Calculations on tetragonal Ta4Zr3W in No. 123 with r²SCAN-L yield a density of states within about 0.2 eV of the Fermi level of 1.594 states/eV per atom.
Calculations on L12 VCo3 (+0.8% biaxial strain in the (001) plane) with TM yield a density of states within about 0.2 eV of the Fermi level of 0.718 states/eV per atom, a mean Fermi velocity of 2.896 10⁵ m/s, an energy relative to the unstrained cell of 2.010 meV/atom and a mean in-plane stress, positive in tension of 3.693 GPa.
Calculations on tetragonal CaMnAsH in No. 129 with DFT (LDA) yield a density of states within about 0.2 eV of the Fermi level of 0.383 states/eV per atom, a spin polarisation near the Fermi level of -30.42 %, a largest spin moment on one atom of 1.610 μB, a magnetocrystalline anisotropy (positive for an easy axis) of 0.067 meV/atom, a magnetocrystalline anisotropy per volume (positive for an easy axis) of 0.736 MJ/m³ and an orbital moment of the most magnetic element of 0.043 μB.
Calculations on monoclinic In3AlN2As2 in No. 6 with DFT-PBEsol yield a density of states within about 0.2 eV of the Fermi level of 0.101 states/eV per atom.
With MS1, we obtain for orthorhombic Cu2InSn in No. 59 (started as P21/m) a density of states within about 0.2 eV of the Fermi level of 0.332 states/eV per atom and an energy relative to the Pmmn structure of 0.00 meV/atom.
With BLYP, we obtain for cubic Ir7In in No. 225 (remark: doubtful) a density of states within about 0.2 eV of the Fermi level of 0.877 states/eV per atom.
Calculations on TiAg2Al5 in I4/mmm (on the lattice of TiCo2Al5) with BEEF-vdW yield a density of states within about 0.2 eV of the Fermi level of 0.385 states/eV per atom.
With DFT (r2SCAN), we obtain for Ta3TiC2Ge2 in P3m1 a density of states within about 0.2 eV of the Fermi level of 0.424 states/eV per atom, a shear modulus (Hill average) of 94.45 GPa, a Young's modulus (Hill average) of 245.7 GPa, an elastic constant C11 of 279.4 GPa, an elastic constant C12 of 158.6 GPa and an elastic constant C13 of 164.9 GPa.
Calculations on cubic K2NaSmCl6 in No. 225 with SCAN+rVV10 yield a density of states within about 0.2 eV of the Fermi level of 0.892 states/eV per atom, a spin polarisation near the Fermi level of 100 % and a largest spin moment on one atom of 5.060 μB.
Calculations on rhombohedral RbNiF6 in No. 166 with optPBE-vdW yield a density of states within about 0.2 eV of the Fermi level of 0.922 states/eV per atom, a spin polarisation near the Fermi level of -88.60 % and a largest spin moment on one atom of 0.294 μB.
With r²SCAN+SOC, we obtain for PuGa in R-3m (remark: not the ground state) a density of states within about 0.2 eV of the Fermi level of 0.916 states/eV per atom, a largest spin moment on one atom of 4.274 μB and a largest orbital moment on one atom, in size of 0.901 μB.
Calculations on hexagonal Ni4ZnGaN2 in No. 187 with DFT (r2SCAN) yield a density of states within about 0.2 eV of the Fermi level of 0.680 states/eV per atom.
With SOGGA, we obtain for tetragonal FePt2Zn in No. 123 (-1.2% biaxial strain in the (001) plane) a density of states within about 0.2 eV of the Fermi level of 0.479 states/eV per atom, a mean Fermi velocity of 5.788 10⁵ m/s, a spin polarisation near the Fermi level of -35.36 %, a largest spin moment on one atom of 2.933 μB, an orbital moment of the most magnetic element of 0.068 μB and an energy relative to the unstrained cell of 3.439 meV/atom.
Calculations on tetragonal CoCuAl3 in No. 107 (on the lattice of RuCuAl3) with v2-sregTM yield a density of states within about 0.2 eV of the Fermi level of 0.298 states/eV per atom, a spin polarisation near the Fermi level of -33.40 % and a largest spin moment on one atom of 0.944 μB.
With DFT-PBEsol, we obtain for tetragonal WCo3Si5 in No. 119 (-0.8% biaxial strain in the (001) plane) a density of states within about 0.2 eV of the Fermi level of 0.275 states/eV per atom, an energy relative to the unstrained cell of 1.543 meV/atom and a mean in-plane stress, positive in tension of -2.425 GPa.
With hybrid DFT (HSE06), we obtain for In3B2Sb5 in I-4m2 a density of states within about 0.2 eV of the Fermi level of 0.036 states/eV per atom.
With DFT (r2SCAN), we obtain for tetragonal Fe4Pt5Ni in No. 123 a density of states within about 0.2 eV of the Fermi level of 0.774 states/eV per atom, a spin polarisation near the Fermi level of -62.50 % and a largest spin moment on one atom of 3.256 μB.
Calculations on rhombohedral Sc2Co3Ga in No. 166 with DFT-PBEsol yield a density of states within about 0.2 eV of the Fermi level of 1.278 states/eV per atom.
With r²SCAN+D3(BJ), we obtain for Nb3Si2 in P4/mbm a density of states within about 0.2 eV of the Fermi level of 0.636 states/eV per atom.
With WC, we obtain for tetragonal Zr2AgNi3In2 in No. 115 (+3% uniaxial strain along [001]) a density of states within about 0.2 eV of the Fermi level of 0.682 states/eV per atom.
With HSE12s, we obtain for TaCoNi2 in P4/mmm a density of states within about 0.2 eV of the Fermi level of 0.145 states/eV per atom, a shear modulus (Hill average) of 124.0 GPa, a Young's modulus (Hill average) of 320.9 GPa, an elastic constant C11 of 382.1 GPa, an elastic constant C12 of 216.5 GPa and an elastic constant C13 of 180.8 GPa.
With DFT-PBEsol, we obtain for trigonal Ag2InGaSe4 in No. 164 a density of states within about 0.2 eV of the Fermi level of 0.088 states/eV per atom.
With TM, we obtain for cubic Rb3N in No. 221 a density of states within about 0.2 eV of the Fermi level of 1.629 states/eV per atom and a mean Fermi velocity of 1.540 10⁵ m/s.
Calculations on trigonal Zr6N in No. 162 (-0.5% uniaxial strain along [11-20]) with DFT-PBEsol yield a density of states within about 0.2 eV of the Fermi level of 0.913 states/eV per atom, an energy relative to the unstrained cell of 0.253 meV/atom and a uniaxial stress, positive in tension of -0.721 GPa.
With DFT (LDA), we obtain for orthorhombic WIr in No. 65 (+1.5% shear strain between [001] and [100]) a density of states within about 0.2 eV of the Fermi level of 0.734 states/eV per atom and a mean Fermi velocity of 4.119 10⁵ m/s.
Calculations on cubic AgInSn in No. 216 (on the lattice of CuInSn) with DFT-PBEsol yield a density of states within about 0.2 eV of the Fermi level of 0.327 states/eV per atom, a mean Fermi velocity of 12.05 10⁵ m/s, a shear modulus (Hill average) of 17.32 GPa, a Young's modulus (Hill average) of 49.67 GPa, an elastic constant C11 of 147.4 GPa and an elastic constant C12 of 114.1 GPa.
With DFT (LDA), we obtain for tetragonal LaCoPtSi2 in No. 129 (on the lattice of LaIrPtSi2) a density of states within about 0.2 eV of the Fermi level of 0.611 states/eV per atom, a spin polarisation near the Fermi level of 8.02 % and a largest spin moment on one atom of 0.461 μB.
With N12, we obtain for cubic Nb6GaBi in No. 200 (remark: doubtful: the average over energy may be far from the value at the Fermi level itself, and can even change the other way) a density of states within about 0.2 eV of the Fermi level of 1.404 states/eV per atom.
With DFT (r2SCAN), we obtain for rhombohedral MnFe3Ga4 in No. 146 a density of states within about 0.2 eV of the Fermi level of 0.529 states/eV per atom, a spin polarisation near the Fermi level of -66.50 % and a largest spin moment on one atom of 3.099 μB.
With GAM, we obtain for Pb2CSn in Ama2 (+1% biaxial strain in the (001) plane) a density of states within about 0.2 eV of the Fermi level of 0.329 states/eV per atom.
Calculations on tetragonal Y2Li2In in No. 127 (on the lattice of Y2Cu2In) with DFT (r2SCAN) yield a density of states within about 0.2 eV of the Fermi level of 1.146 states/eV per atom.
With DFT-PBEsol, we obtain for monoclinic ScWMo4 in No. 12 (-1% uniaxial strain along [001]) a density of states within about 0.2 eV of the Fermi level of 0.632 states/eV per atom, an energy relative to the unstrained cell of 1.706 meV/atom and a uniaxial stress, positive in tension of -3.343 GPa.